First-principles data

Within HSE06+rVV10 on r2SCAN+rVV10 geometries, one Ru atom on free-standing monolayer 1H-MoS2 with two neighbouring S vacancies in the upper face (remark: the same calculation in r2SCAN+rVV10 missed its lab check) is found to have a binding energy (at its deepest site, against the free atom, positive if bound) of 4.80 eV, an energy relative to the free atom (at the transition state for passing through) of -1.54 eV, an energy relative to an adatom on the pristine sheet (at its deepest site) of -2.31 eV and an energy relative to an adatom on the pristine sheet (at the transition state for passing through) of 0.95 eV.
The reaction Mo(C6H6)2 → Mo(C6H6)* + C6H6 on non-crystalline HfO2 with 6.7 surface OH groups per square nanometer (supercell area of 1.19 nm²) was studied in optB88-vdW//r2SCAN+rVV10 (remark: r2SCAN+rVV10 missed its lab check on barriers; a lower path may exist; a structure isn't fully relaxed; one patch of a glass that a learned potential made; the saddle covers only part of the step; the saddle may be that of another motion), where its transition-state energy (relative to the separated reactants) equals 0.37 eV.
an isolated pair of neutral Te and Cs atoms (lowest electronic state found, spin-unrestricted) was studied in scalar-relativistic r2SCAN, where its net number of unpaired spins (0.35 Å apart) equals 1, its net number of unpaired spins (0.4 Å apart) equals 1, its net number of unpaired spins (0.45 Å apart) equals 1, its net number of unpaired spins (0.5 Å apart) equals 1, its net number of unpaired spins (0.7 Å apart) equals 1 and its net number of unpaired spins (0.8 Å apart) equals 5.
An O atom (bonded to 2 Ga and 1 Zn; 3.93 Å from the defect) at interstitial H (charge -1; as H on metal; nearest metals In at 1.8 Å, In at 2.8 Å, Ga at 3.0 Å, Zn at 3.2 Å and In at 3.3 Å) in amorphous InGaZnO4 of low density (5.24 g/cm³) was studied in DFT (r2SCAN) (remark: such values missed their lab check; a learned potential made the glass; usually not the lowest form at this charge; includes a lasting rearrangement of the glass), where its quadrupole coupling C_Q of ¹⁷O equals 5.27 MHz and its field-gradient asymmetry η equals 0.64.
Within BEEF-vdW on rescaled rev-vdW-DF2 geometries, outward diffusion of O at the Si-terminated MnP-type RhSi(011) surface (axes b < a < c, 1.3 O atoms/nm², from its most stable site 2.15 to 4.3 Å deep to that up to 2.15 Å deep) (remark: not checked against measurements; a whole plane shifted sideways, so it may depend on the slab's size) is found to have an overall barrier (without zero-point energy) of 0.12 eV.
the aqueous cleavage of the Si-N bond of Si(NH2)2F-NHSiH3 (a cluster model of silicon nitride) by acid hydrolysis with H3O⁺ (3 further explicit waters, etchant at 1 mol/L, associative path) was studied in ωB97M-V/C-PCM//B3LYP-D4 (remark: this method missed its lab check; in ωB97M-V/SMD it lies below a neighboring minimum, so is no barrier from that side), where its Gibbs energy of the third transition state relative to the separated reactants (2 H transfers, 25 °C) equals -16.2 kJ/mol.
Titanium replacing silicon paired with a hydrogen interstitial in 4H-SiC (4H polytype, charge -1, Cs symmetry, local vibrational mode: the 3rd highest of 3) was studied in DFT (r2SCAN), where its share of the mode's kinetic energy (on the defect's H) equals 0.91 and its angle of the motion from the c axis (for the defect's H) equals 83 degrees.
Si2 adsorbed on Al/Rh-terminated RhAl(110) was studied in rev-vdW-DF2 (remark: this method missed its lab check; an adsorbate's atoms are at most weakly bonded to each other), where its formation energy (against SiH4(g) and H2(g)) equals -0.83 eV.